| Crystal | Space group | Functional | Result | observed |
|---|---|---|---|---|
| CuInTe2 | P-4m2 | PBE+D3(BJ) | D_calc 6.670 g/cm³; mean nearest-neighbour (NN) spacing 2.802 Å; cell length a 4.282 Å; cell length c 5.887 Å; In-site bond length averaged over the 4 nearest neighbours 2.802 Å | CuInTe2 (chalcopyrite, I-42d): density = 6.1 g/cm³ |
| tetragonal Ga2PN | No. 115 | PBE | D_calc 4.797 g/cm³; mean nearest-neighbour (NN) spacing 2.127 Å; cell length a 3.566 Å; cell length c 5.019 Å; Ga-site bond length averaged over the 4 nearest neighbours 2.187 Å | - |
| tetragonal ordered Zn0.5Hg0.5La2Se4 | No. 82 | PBE | D_calc 5.322 g/cm³; mean nearest-neighbour (NN) spacing 2.734 Å; cell length a 9.991 Å; cell length c 9.086 Å; Zn-site bond length averaged over the 8 nearest neighbours 3.130 Å | - |
| orthorhombic ReWMo2O12 | No. 44 | LDA | D_calc 5.819 g/cm³; mean nearest-neighbour (NN) spacing 1.821 Å; cell length a 7.485 Å; unit-cell edge length b 7.488 Å; cell length c 7.678 Å; Re-site bond length averaged over the 6 nearest neighbours 1.874 Å | - |
| hexagonal Cd3PAs | No. 187 | PBEsol | D_calc 5.874 g/cm³; mean nearest-neighbour (NN) spacing 2.577 Å; cell length a 4.302 Å; cell length c 7.815 Å; average Cd-site bond length (first coordination sphere) 2.693 Å | - |
| bcc In | - | PBE | D_calc 6.866 g/cm³; mean nearest-neighbour (NN) spacing 3.304 Å; cell length a 3.815 Å; In-site bond length averaged over the 8 nearest neighbours 3.304 Å | In (distorted fcc, I4/mmm): density = 7.3 g/cm³ |
| tetragonal Fe5Co2PdNi2 | No. 123 | PBEsol | D_calc 8.997 g/cm³; mean nearest-neighbour (NN) spacing 2.442 Å; cell length a 2.928 Å; cell length c 13.37 Å; Pd-site bond length averaged over the 14 nearest neighbours 2.730 Å | - |
| trigonal ordered In0.5Ga0.5Sb0.5As1.5 | No. 156 | PBE | D_calc 5.119 g/cm³; mean nearest-neighbour (NN) spacing 2.630 Å; cell length a 4.603 Å; cell length c 9.390 Å; Sb-site bond length averaged over the 4 nearest neighbours 2.665 Å | - |
| In2AlAs3 | P3m1 | PBEsol | D_calc 5.064 g/cm³; mean nearest-neighbour (NN) spacing 2.540 Å; cell length a 4.205 Å; cell length c 10.31 Å; As-site bond length averaged over the 4 nearest neighbours 2.577 Å | - |
| tetragonal TaVO5 | No. 107 | PBE | D_calc 4.243 g/cm³; mean nearest-neighbour (NN) spacing 1.817 Å; cell length a 5.144 Å; cell length c 9.227 Å; V-site bond length averaged over the 5 nearest neighbours 1.811 Å | - |
| trigonal Cs2RbGe3I9 | No. 164 | PBE | D_calc 4.417 g/cm³; mean nearest-neighbour (NN) spacing 3.239 Å; cell length a 8.467 Å; cell length c 10.36 Å; Ge-site bond length averaged over the 6 nearest neighbours 2.993 Å | - |
| orthorhombic ordered CsAgBr2.5I0.5 | No. 42 | PBE | D_calc 4.553 g/cm³; cell length a 11.52 Å; unit-cell edge length b 11.54 Å; cell length c 11.06 Å | - |
| rhombohedral Ga2O3 | No. 148 | PBEsol | D_calc 6.118 g/cm³; mean nearest-neighbour (NN) spacing 1.919 Å; cell length a 5.035 Å; cell length c 13.90 Å; Ga-site bond length averaged over the 6 nearest neighbours 2.012 Å | Ga2O3 (α, R-3c): density = 6480 kg/m³, or 6.48 g/cm³ |
| tetragonal CaPbTi2O6 | No. 123 | PBEsol | D_calc 6.255 g/cm³; mean nearest-neighbour (NN) spacing 2.085 Å; cell length a 3.875 Å; cell length c 7.761 Å; Ti-site bond length averaged over the 6 nearest neighbours 1.939 Å | - |
| MnBN2 | P-6m2 | rev-vdW-DF2 | D_calc 3.134 g/cm³; mean nearest-neighbour (NN) spacing 1.629 Å; cell length a 2.822 Å; cell length c 7.202 Å; Mn-site bond length averaged over the 3 nearest neighbours 1.629 Å | - |
| monoclinic Ni3Ru4 | No. 12 | PBE | D_calc 10.93 g/cm³; mean nearest-neighbour (NN) spacing 2.580 Å; cell length a 8.287 Å; unit-cell edge length b 3.667 Å; cell length c 5.845 Å; conventional-cell β 96.95 ° | - |